DFT results

HSE06 on r2SCAN geometries gives an O atom (bonded to 2 In and 1 Ga; to 3 In and 1 Ga without the defect; 3.70 Å from the defect) at an O vacancy (charge +2; the missing O was bonded to 3 In and 1 Ga; nearest metals In at 2.2 Å, Ga at 2.4 Å, In at 2.4 Å, In at 2.6 Å and Ga at 3.4 Å) in amorphous InGaZnO4 (remark: such values missed their lab check; a learned potential made the glass) a quadrupole coupling C_Q of ¹⁷O of 5.02 MHz.